Computed values

PBE0-D3(BJ)/SMD//B3LYP-D4 run on aqueous cleavage of the Si-O bond of Si(OSiH3)2(CH3)-OSiH3 (a cluster model of a low-k organosilicate) by water (helped by H2PO4⁻), 1 M etchant, 3 more waters treated explicitly, associative channel (remark: this method missed its lab check; in ωB97M-V/SMD it lies below a neighboring minimum, so is no barrier from that side) finished: relative Gibbs energy of TS2 (hydrogen transfer, 25 °C, separated reactants as zero) = 72.1 kJ mol⁻¹
PBEsol ΔSCF on r2SCAN+rVV10 geometries run on surface-hydroxylated m-HfO2(-111) (2.3 OH_t and 2.3 OH_br per nm²), Hf atom (in C4H11HfN2; bonded to 2 N and C, and to 2 O of the surface) of the adsorbed product of the step O-Hf(NMe2)3* → O-Hf(NMe2)(NMeCH2)* + HNMe2 (earlier: Hf(NMe2)4 binds at O-H and loses NMe2 as HNMe2), adsorbed at an areal density of 0.76/nm² (remark: its lab check passed, but had no case like this; the product may have lower forms; less sure for a transition metal in a compound) finished: ΔBE(Hf 4f7/2) vs. the substrate peak = -0.76 eV
transition-state theory on optB88-vdW//r2SCAN+rVV10 run on AlN(0001) slab in which three of every four top aluminum atoms carry NH2 and the fourth carries NH3, trimethoxy(propyl)silane adsorbed, 1.00 nm² periodic slab model (remark: not checked against measurements; the polar slab has an unscreened field) finished: Arrhenius desorption activation energy of the intact molecule at 250 °C = 0.89 eV, log10 of the rate constant for non-dissociative desorption in s⁻¹ at 150 °C = 7.6, log10 of the rate constant for non-dissociative desorption in s⁻¹ at 250 °C = 9.6, log10 of the rate constant for non-dissociative desorption in s⁻¹ at 350 °C = 11.0, log10 of the rate constant for non-dissociative desorption in s⁻¹ at 450 °C = 11.9
r2SCAN run on amorphous InGaZnO4 of low density (4.75 g/cm³), Ga atom (bonded to 4 O; 3.10 Å from the defect) at interstitial H (charge -1; as H on metal; nearest metals In at 1.9 Å, Zn at 1.9 Å, In at 2.3 Å, Ga at 3.1 Å and In at 3.3 Å) (remark: such values missed their lab check; a learned potential made the glass; usually not the lowest form at this charge; includes a lasting rearrangement of the glass) finished: C_Q(⁷¹Ga) = 23.1 MHz, ηQ = 0.83
r2SCAN+rVV10 on rescaled rev-vdW-DF2 geometries run on Ag in place of one Si atom 2.7 Å below the Si-terminated IrSi(011) surface, axes b < a < c (remark: the same calculation in rev-vdW-DF2 missed its lab check on pure metals) finished: substitution energy of Ag for Si relative to bulk Ag and bulk Si = 3.86 eV
DD-r2SCAN run on HZO (HfZrO4) (Pc), Si_Hf defect, ordered phase of the alloy, minimum-energy defect configuration at each q (remark: the supercell may bias an open shell's anisotropy; not checked against measurements) finished: minimum principal component of the elastic dipole tensor, charge state +1, Fermi level at the valence band maximum (positive for expansion) = 0.9 eV, intermediate principal value of the elastic dipole tensor (positive = expansive) for charge state +1, Fermi level at the VBM = 9.4 eV, maximum eigenvalue of the elastic dipole tensor Pij for q = +1 and EF = E_VBM (positive = expansive) = 12.9 eV
scalar-relativistic r2SCAN run on isolated neutral Si–Ca diatomic system, lowest electronic state identified finished: energy spacing of the two most stable electronic configurations identified at an interatomic distance of 0.15 Å = 0.50 eV, energy spacing of the two most stable electronic configurations identified at an interatomic distance of 0.2 Å = 0.65 eV, energy spacing of the two most stable electronic configurations identified at an interatomic distance of 0.25 Å = 0.48 eV, energy spacing of the two most stable electronic configurations identified at an interatomic distance of 0.3 Å = 0.07 eV, energy spacing of the two most stable electronic configurations identified at an interatomic distance of 0.7 Å = 0.57 eV, energy spacing of the two most stable electronic configurations identified at an interatomic distance of 0.8 Å = 0.75 eV
RPBE run on interstitial fluorine at the coincidence boundary between the (110) face of tetragonal WSi2 and the N-terminated TiN(111) surface, areal solute density 1/0.71 nm⁻², commensurate 4:9 surface cells, θ = 0.2°, ε(TiN) = 1.2%, 0.4% (remark: the same calculation in r2SCAN missed its lab check; an idealized interface, with no sites tried inside the TiN) finished: Rice-Wang change in cleavage work per impurity atom (negative when embrittling), impurity left on the WSi2 side of the cleaved interface = -1.93 eV
r2SCAN run on Cu at the hcp Ru (21-31) twin grain boundary, 0.93 nm² per solute atom (remark: this method missed its lab check) finished: E_seg at the most favorable segregation site, relative to a substitutional site in bulk Ru (negative if bound) = -0.70 eV
r2SCAN+rVV10 run on 4-layer stack of BN in Ab Bc Ab Bc stacking, stacking order: bottom → top, anions: uppercase finished: separation of the closest atomic planes of layers 1 and 2 (numbered bottom to top) = 3.277 Å, separation of the closest atomic planes of layers 2 and 3 (numbered bottom to top) = 3.264 Å, separation of the closest atomic planes of layers 3 and 4 (numbered bottom to top) = 3.276 Å
HISS run on V_O + H near the interface of a-Al2O3 on bixbyite In2O3(001), 4.7 Å away from interface 1, within the bixbyite In2O3 (remark: one site in one model; the passivant doesn't stay bonded at the defect; its depth differs with its charge; not checked against measurements) finished: passivation energy E_pass relative to H2 molecules at EF = E_VBM + Eg/2 of bixbyite In2O3 (< 0 if exothermic) = -1.13 eV
r2SCAN+rVV10 run on Mo(110)/wz-Al0.67Sc0.33N(0001)/Mo(110) heterostructure under short-circuit conditions, 6 cation layers, cation-ordered alloy with the minority species in zigzag chains, body-centered cubic Mo strained into lattice match with the film, sharp-interface monodomain model (remark: not checked against measurements; the film is so thin that its interfaces distort its middle) finished: out-of-plane internal field E_int in the film (positive if parallel to the polarization) = 4.1 MV/cm
PBEsol on rescaled r2SCAN geometries run on excess carbon atom in a-Ta2N, in one cell, at the highest saddle of the easiest endless path, with nearby atoms Ta 2.00, Ta 2.03, Ta 2.18, Ta 2.42 Å away, without zero-point energy (remark: not checked against measurements; an unconverged hop may be higher; for H in metallic glasses such barriers are mostly above the measured ones; a learned potential made the glass) finished: activation energy of permeation (per atom, from diamond) = 1.67 eV, activation energy for diffusion Qd = 2.82 eV
r2SCAN run on bare RuAl(110), recoil ejection of Al from the surface, kick along the outward normal to the Al atom, which has 6 Al-Ru and 4 Al-Al bonds to the surface and lies 0.01 Å below the highest atom, 1.00 nm² cell at 0 K finished: mean length of its Al-Ru bonds to the surface (before the kick) = 2.58 Å, mean length of its Al-Al bonds to the surface (before the kick) = 2.98 Å, Bader charge on the kicked Al atom before the kick = 1.64 e, mean Bader charge on the bonded Al neighbors before the kick = 1.85 e, mean Bader charge on the bonded Ru neighbors before the kick = -1.82 e
RPBE//r2SCAN+rVV10 run on bulk ZnCl2 (Pna21), etch reaction ZnCl2(s) + PMe3(g) → ZnCl2(PMe3)(g) (remark: only r2SCAN+rVV10 has a lab check's verdict) finished: overall reaction energy, normalized per atom removed = -0.29 eV
harmonic transition-state theory on optB88-vdW//rev-vdW-DF2 run on elementary step *SiH2I → *SiH2 + *I on tetragonal-phase MoSi2(110) with mixed Mo/Si termination (remark: the same calculation in rev-vdW-DF2 missed its lab check on barriers) finished: log10 of the rate constant of the forward reaction in s⁻¹ at 200 °C = 10.4, log10 of the rate constant of the forward reaction in s⁻¹ at 300 °C = 10.9, log10 of the rate constant of the forward reaction in s⁻¹ at 400 °C = 11.2, log10 of the reverse rate coefficient in s⁻¹ per surface site at 300 °C, for unit coverages of the reacting species = 8.1